r2SCAN meta-GGA gives RbLi₆IrO₆ (space group #166) an electron eff. mass (ab plane) of 15 mₑ and an effective electron mass in the c direction of 12 mₑ.

r2SCAN meta-GGA gives La₂WO₆ (space group #19) an O 2p electron count per atom (filled states) of 4.8 and a band center ε_2p − E_VBM of occupied O states of -1.90 eV.

r2SCAN+rVV10 gives LaPTe (space group #62) an atomic volume of 27.3 A^3/atom.

r2SCAN+rVV10 gives Cs₃Y₃USe₈ (space group #166) a formation enthalpy of -1.95 eV per atom.

r2SCAN meta-GGA predicts that CuMnIn4S8 (space group R3m) has a calculated band gap E_g of 0.00 eV.

HSE06 hybrid DFT gives ZnIn₂Te₃S (space group #1) a calculated lowest direct bandgap of 1.70 eV, a calculated energy gap including spin-orbit interaction of 1.48 eV and a calculated SOC-corrected minimum direct gap of 1.48 eV.

r2SCAN meta-GGA gives HfTiN (space group #156) a μ_0M_s of 0.069 T and a spin polarization P at the Fermi energy of -19 %.

r2SCAN+rVV10 shifted to the HSE06 gap gives Tl₃PbIn₃Br₈ (space group #166) a static index of refraction (electronic only) of 2.22, an ε_inf of 4.95, a RI at 589 nm of 2.42, a Δn (long-wavelength limit) of 0.000, a birefringence at 589 nm of 0.004 and a direct absorption edge (α = 1 μm⁻¹) of 2.39 eV.

r2SCAN meta-GGA gives Zr5Rh4Cu (space group P4/mmm) a Fermi-level density of states of 0.86 per eV per atom.

r2SCAN+U gives AgMnPuO₆ (space group #163) a d_NN(Mn–O) of 1.91 Å, a d_NN(Pu–O) of 2.02 Å and a d_NN(Ag–O) of 2.37 Å.

r2SCAN meta-GGA gives Cu₃MnCr₈Se₁₆ (space group #160) a fractional change in magnetic moment per fractional change in volume of 0.51 and a bulk modulus of 78.2 GPa.

r2SCAN meta-GGA gives Mg₃Hf₂Zr₂ (space group #65) a plasma frequency ω_p of 3.46 eV, a Fermi-surface rms average of v_F of 5.25 ×10⁵ m/s, a ρ_0λ product of 24.8 ×10⁻¹⁶ Ω m², a ħω_p,min of 2.18 eV, a max. plasma freq. of 4.10 eV and a best-axis ρλ of 17.7 ×10⁻¹⁶ Ω m².

r2SCAN+rVV10 gives La₂AgBi (space group #123) a fractional change in magnetic moment per fractional change in volume of 0.69 and a bulk modulus of 56.4 GPa.

r2SCAN meta-GGA gives FePd₆Ag₃ (space group #11) a μ_Fe of 3.56 μB.

r2SCAN meta-GGA predicts that NiCu₂Al₃ (space group #123) has a Fermi-level density of states of 0.20 per eV per atom.

r2SCAN meta-GGA predicts that MgAg₉Al₂ (space group #123) has a formation enthalpy of -0.06 eV per atom.

r2SCAN meta-GGA gives Pd₃AgB (space group #221) a colour parameter L* of 85, a redness (a*) of -1, a colour coordinate b* of 6 and a chroma C* of 6.

HSE06 hybrid DFT gives Y₄NbN₅ (space group #79) a calculated band gap E_g of 0.00 eV.

r2SCAN meta-GGA predicts that Nb2CoIrSn2 (space group Pm) has a d_NN(Nb–Co) of 2.53 Å, a d_NN(Co–Sn) of 2.56 Å, a d_NN(Nb–Ir) of 2.64 Å and a d_NN(Ir–Sn) of 2.66 Å.

r2SCAN meta-GGA gives Y2Pd4CuAs3 (space group P-4m2) a reflectivity at 450 nm of 44 %, a reflectivity at 550 nm of 47 %, a reflectivity at 633 nm of 51 % and a reflectivity at 650 nm of 51 %.

r2SCAN meta-GGA gives LaZnAl (space group #62) an optical absorption per unit volume of a small spherical particle in water between 400 and 700 nm of 13 μm²/μm³ and an optical absorption per unit volume of a small spherical particle in water between 700 and 1350 nm of 4.0 μm²/μm³.

r2SCAN meta-GGA predicts that YSc₂Fe (space group #11) has a mean Y Bader volume of 20.5 Å3, a mean Sc Bader volume of 17.7 Å3 and a mean Fe Bader volume of 36.7 Å3.

r2SCAN meta-GGA gives V₅Cr₄ (space group #139) a formation enthalpy of 0.04 eV per atom.

r2SCAN+rVV10 gives SrGa₂Te₄ (space group #97) a shear modulus G of 18.4 GPa, an elastic modulus (E) of 45.8 GPa, a Poisson's coefficient ν of 0.24, a mass per unit volume of 5.38 g/cm^3, a bulk modulus of 28.9 GPa and a universal anisotropy index (5G_V/G_R + K_V/K_R − 6) of 0.51.